Computed values

TaAl3 [I4/mmm, tetragonal], C–vacancy complex (C_{i}–V_{Al}), D0_22 phase, vacant Al 4d site / PBEsol + defect scattering theory (remark: not checked against measurements; only the initial slope, as a whole at.% may add far less; spin-orbit coupling would change it) / Δρ0,avg/c in the dilute limit: 86.4 μΩ cm per at.%
zinc-blende GaP [F-43m, cubic], O–vacancy complex (O_{P}–V_{Ga}), charge 0, spin 1, about C3v symmetry, nucleus: P with 3 Ga at 2.34 to 2.36 Å, with the most spin, mean of 3 alike / r²SCAN on HSE06 geometries / spin-up minus spin-down electron count in the atom's Voronoi cell: 0.436 electrons
HfO2 [Pca21, orthorhombic], La replacing Hf, charge +1, spin 1, about C1 symmetry, nucleus: O with 1 O at 2.08 Å, 2 Hf at 2.10 to 2.11 Å and 1 La at 2.31 Å, 5.23 Å from the atom with the most spin / DFT-HSE06 (remark: a lower, rearranged state exists; the defect's images may have set the spin's place; the electron may be partly the host's own) / ¹⁷O principal hyperfine coupling constant (smallest in magnitude): 14.9 MHz / ¹⁷O HFC principal value Aii (second largest in magnitude): 15.3 MHz / ¹⁷O A-tensor eigenvalue of largest magnitude: -117 MHz / A_iso^core(¹⁷O): 37.8 MHz
beta-Si3N4 [P63/m], Hf on Si's site next to P on Si's site, charge 0, spin 1/2, about C1 symmetry, nucleus: Si with 4 N at 1.68 to 1.76 Å, 2.93 Å from the atom with the most spin / r²SCAN on HSE06 geometries (remark: this charge is never the stable one; the isotropic part lacks core polarization) / isotropic ²⁹Si hyperfine parameter A_iso: -0.35 MHz / axial spin-dipolar term b of the ²⁹Si A-tensor (A∥ = a_iso + 2b): -3.43 MHz
interstitial B atom just below the stepped (211) surface of rhodium, areal boron concentration 1.4 nm⁻², lowest-energy configuration with the atom 2.15–4.3 Å below the surface / rev-vdW-DF2 / max. host atom displacement: 0.19 Å / E_strain(host): 0.78 eV
fluorinated β-Ga2O3(010), with 11.6 F per nm², ligand transfer F* + AlCl(CH3)2 → Cl* + AlF(CH3)2, which hands Cl to a top Ga atom (originally bonded to 3 F and 2 O; already with 2 Cl in place of as many F), 1.37 nm² cell / rev-vdW-DF2//r²SCAN+rVV10 (remark: not checked against measurements; other bonds change too; the ligand ends on another atom; the surface is metastable, as it has a lower form) / energy of the separated products relative to the most strongly bound state found: 1.85 eV
interstitial oxygen near the interface between amorphous Al2O3 and the underlying amorphous In3GaZn2O8, depth 2.3 Å in amorphous Al2O3 measured from interface 1, 2 O bonds in the +2 charge state, 1 Al + 1 In + 1 Zn bonds in the -2 charge state / DFT-r2SCAN (remark: one site in one model; the defect moves or rebonds away from this site; its depth differs with its charge; the same calculation in HSE06 missed its lab check) / effective electron correlation energy, U_eff, of the defect in charge state 0: 0.66 eV / effective electron correlation energy, U_eff, of the defect in charge state -1: 0.20 eV
GaSb:Sn (F-43m, N_Sn = 5.5×10²⁰ cm⁻³, 3.12% of Sb sites), regular array of uncharged dopant atoms, r2SCAN+rVV10-optimized cell of the undoped host, spin-orbit effects omitted / DFT-r2SCAN (remark: not checked against measurements) / hole Fermi energy measured down from the top of the valence band: 0.247 eV / distance of the Fermi level below the bottom of the conduction band: 0.731 eV